Computed values

a (110) superlattice of rock-salt SrO and BaO, 1 and 1 cation planes in turn, stress-free, space group P4mm, pseudocubic axes a ≤ b / LDA (remark: not checked against measurements; functionals disagree on how polar it is) / mean polar off-centring of strontium along the a axis: 0.000 Å / average b-axis polar displacement of strontium atoms: 0.000 Å / average c-axis polar displacement of strontium atoms: 0.157 Å